Computed values

formula & system & method & remark & formation energy of the most stable site plus percolation barrier for migration, charge +1 [eV] \\
\hline
H_i in a-In-Ga-Zn-O (In:Ga:Zn = 5:1:3) & 168-atom sample no. 1, Fermi level at the conduction band minimum, against ½H2 & DD-PBE0 & a learned potential made the glass; the activation energy is too high, to judge by measurements & 0.17 \\
H_i in a-In-Ga-Zn-O (In:Ga:Zn = 1:1:2) & 162-atom sample no. 6, Fermi level at the conduction band minimum, against ½H2 & HSE06 (relaxed in HSE06) & a learned potential made the glass; the activation energy is too high, to judge by measurements & 0.20 \\
interstitial H in amorphous In-Sn-O with an In/Sn atomic ratio of 9/1 & 153-atom sample no. 4, Fermi level at the conduction band minimum, against ½H2 & DD-PBE0 & a learned potential made the glass; the activation energy is too high, to judge by measurements on In-Ga-Zn oxides & 0.01 \\
interstitial H in amorphous In-Ga-O with an In/Ga atomic ratio of 1/1 & mean over samples, Fermi level at the conduction band minimum, against ½H2 & HSE06 hybrid DFT & a learned potential made the glass; the activation energy is too high, to judge by measurements & 0.31 \\
interstitial H in amorphous In-Sn-Zn oxide (In:Sn:Zn = 3:1:2) & mean over samples, Fermi level at the conduction band minimum, against ½H2 & HSE06 hybrid DFT & a learned potential made the glass; the activation energy is too high, to judge by measurements on In-Ga-Zn oxides & -0.15 \\